We ran PET-OMat-S (machine-learned potential) on SnMg2F6 (P-62m) (+0.5% uniaxial strain along [0001]) and found that its energy relative to the unstrained cell is 0.086 meV/atom and its uniaxial stress, positive in tension is 0.390 GPa.
We ran PET-OMAD-S (machine-learned potential) on InAl3As3P (Amm2) (+1.5% shear strain between [100] and [001]) and found that its energy relative to the unstrained cell is 0.725 meV/atom and its shear stress is 0.649 GPa.
We ran PET-OMAD-S (machine-learned potential) on Ba2CuO3 (Immm) (+2.4% uniaxial strain along [010], other dimensions held) and found that its energy relative to the unstrained cell is 3.857 meV/atom and its uniaxial stress, positive in tension is 3.107 GPa.
When FeCo2PtN (P4/mmm) (-1% biaxial strain in the (001) plane) is calculated with SevenNet-0 (machine-learned potential), the energy relative to the unstrained cell is 2.487 meV/atom and the mean in-plane stress, positive in tension is -3.814 GPa.
When CuInSn2O6 (R3) (+2% uniaxial strain along [11-20]) is calculated with vdW-DF-cx, the energy relative to the unstrained cell is 2.715 meV/atom and the uniaxial stress, positive in tension is 3.415 GPa.
We ran MACE-MPA-0 (machine-learned potential) on AgGaTe2 (I-42d) ((001) biaxial strain, ε = +1%) and found that its energy relative to the unstrained cell is 0.726 meV/atom and its mean in-plane stress, positive in tension is 0.366 GPa.
We ran rev-vdW-DF2 on TiSn2S3Se3 (R3) (under uniaxial strain of +2% in the [11-20] direction) and found that its energy relative to the unstrained cell is 2.348 meV/atom and its uniaxial stress, positive in tension is 1.617 GPa.
We ran MACE-MPA-0 (machine-learned potential) on UHg2 (P6/mmm) (+3.6% biaxial (0001) strain at constant perpendicular cell length) and found that its energy relative to the unstrained cell is 30.80 meV/atom and its mean in-plane stress, positive in tension is 5.268 GPa.
We ran N12 on Al7PSb6 (I-4m2) (+1% uniaxial strain along [100]) and found that its energy relative to the unstrained cell is 0.725 meV/atom and its uniaxial stress, positive in tension is 0.871 GPa.
We ran PET-OMAD-S (machine-learned potential) on Ta4N5 (I4/m) (-3% biaxial (100) strain at constant perpendicular cell length) and found that its energy relative to the unstrained cell is 52.44 meV/atom and its mean in-plane stress, positive in tension is -27.57 GPa.
We ran EAM (force field) on CoAu5 (P4/mmm) ((001) biaxial strain, ε = +0.75%) and found that its energy relative to the unstrained cell is 0.456 meV/atom and its mean in-plane stress, positive in tension is 0.595 GPa.
When CoNi7Si2Ge2 (Pm) (+2% biaxial (010) strain at constant perpendicular cell length) is calculated with PET-OMat-S (machine-learned potential), the energy relative to the unstrained cell is 10.25 meV/atom and the mean in-plane stress, positive in tension is 6.861 GPa.
When Pt2Mo-type VNi2 (Immm) (+3.6% biaxial strain in the (001) plane) is calculated with PET-OMAD-S (machine-learned potential), the energy relative to the unstrained cell is 33.68 meV/atom and the mean in-plane stress, positive in tension is 12.78 GPa.
We ran PET-OMat-S (machine-learned potential) on open-framework Si (Si24) (under +2.25% shear between [010] and [100]) and found that its energy relative to the unstrained cell is 1.579 meV/atom and its shear stress is 1.028 GPa.
We ran r2SCAN on cubic antiperovskite Ca3GeO (Pm-3m) (+3% biaxial strain in the (001) plane) and found that its energy relative to the unstrained cell is 16.42 meV/atom and its mean in-plane stress, positive in tension is 4.036 GPa.
When Cd3Hg2Zn3S8 (P3m1) (under uniaxial strain of -0.5% in the [0001] direction) is calculated with Stillinger-Weber (force field), the energy relative to the unstrained cell is 0.183 meV/atom and the uniaxial stress, positive in tension is -0.518 GPa.
When a 2D sheet of Bi2O2ClBr (+2% in-plane biaxial strain) is calculated with r2SCAN, the energy relative to the unstrained cell is 7.492 meV/atom and the mean in-plane stress, positive in tension is 2.465 N/m.
We ran LDA on SnSSe (P63mc) ((0001) biaxial strain, ε = +1%) and found that its energy relative to the unstrained cell is 2.018 meV/atom and its mean in-plane stress, positive in tension is 1.367 GPa.
We ran r2SCAN on β-Ta2N (+2.4% [1-100] uniaxial strain, lateral dimensions fixed) (remark: doubtful) and found that its energy relative to the unstrained cell is 11.17 meV/atom.
When wolframite-type GaTaO4 ((010) biaxial strain, ε = -2%) is calculated with PET-OMAD-S (machine-learned potential), the energy relative to the unstrained cell is 9.409 meV/atom and the mean in-plane stress, positive in tension is -7.150 GPa.
We ran TM on WS3 (Pm-3m) (under uniaxial strain of +1% in the [111] direction) (remark: doubtful: the k-mesh, or the interpolation on it, may be too coarse) and found that its energy relative to the unstrained cell is 0.548 meV/atom and its uniaxial stress, positive in tension is 0.718 GPa.
We ran r2SCAN on In6S7 (P21/m) (under uniaxial strain of -1.6% in the [010] direction) and found that its energy relative to the unstrained cell is 1.565 meV/atom and its uniaxial stress, positive in tension is -1.289 GPa.
We ran MEAM (force field) on Mn13Fe3 (Amm2) ((100) biaxial strain, ε = +1.2%) and found that its energy relative to the unstrained cell is 1.145 meV/atom and its mean in-plane stress, positive in tension is 1.161 GPa.
We ran r2SCAN on Cd3Zn5Se4Te4 (R3m) (-2.25% [0001] uniaxial strain, lateral dimensions fixed) and found that its energy relative to the unstrained cell is 4.711 meV/atom and its uniaxial stress, positive in tension is -2.260 GPa.